| Compound | Space group | System | Functional | Remark | net spin magnetization integrated over the cell [μ_B] | Maximum site-projected spin moment [μ_B] |
|---|---|---|---|---|---|---|
| cubic Cs2LiInCl6 | Fm-3m, No. 225 | neutral Cs-site vacancy, 30-atom cell | DFT (r2SCAN) | doubtful: the moment doesn't fit the electron count, so bands are partly filled on this k-mesh | 0.629 | 0.073 |
| spinel CdIn2O4 | Fd-3m | neutral Cd-on-In antisite, 28-atom cell | DFT-PBEsol | - | 0.998 | 0.115 |